Calculated properties

- Sc3Pt2, (10-10) film, about 12 Å thick, with Pd for the outermost Pt: DFT (PBEsol) avg. NN distance rNN 2.676 Å, distance between the outermost atomic planes 10.18 Å, substituent–host NN distance in the slab 2.611 Å